Computed values

orthorhombic LuNbO4 (No. 65) | SCAN | formation enthalpy: -3.4 eV atom⁻¹
rhombohedral Mg5SeTe4 (No. 160) | MACE-MPA-0 (machine-learned potential) | formation enthalpy: -1.0 eV atom⁻¹
hexagonal BNi6Tl4 (No. 194) | PBE | formation enthalpy: 0.1 eV atom⁻¹
In2O3 (P-3m1) | SevenNet-0 (machine-learned potential) | formation enthalpy: -1.5 eV atom⁻¹; vs expt.: In2O3 (Ia-3): formation enthalpy = -920 kJ/mol (298 K)
TaRu3 (P63/mmc) | SCAN (remark: doubtful: it includes the strain energy of another functional's geometry) | formation enthalpy: -0.2 eV atom⁻¹
PtNiAl3 (P3m1) | PBE | formation enthalpy: -0.8 eV atom⁻¹
NaCuCl2 (P3m1) | MACE-MPA-0 (machine-learned potential) | formation enthalpy: -1.1 eV atom⁻¹
monoclinic NbSe6SnTi (No. 8) | rev-vdW-DF2 (remark: doubtful: it includes the strain energy of another functional's geometry) | formation enthalpy: -0.7 eV atom⁻¹
SiO2 (C2) | PBEsol | formation enthalpy: -2.8 eV atom⁻¹; vs expt.: SiO2 (alpha, P3121): formation enthalpy = -910.94 kJ/mol (298 K)
tetragonal Cu2GaZn (No. 123) | PBE | formation enthalpy: -0.1 eV atom⁻¹
monoclinic Cd2MgTe5Zn2 (No. 12) | PBE | formation enthalpy: -0.3 eV atom⁻¹
rhombohedral MgO6Si2Zn (No. 146) | PW91 (remark: doubtful: it includes the strain energy of another functional's geometry) | formation enthalpy: -2.5 eV atom⁻¹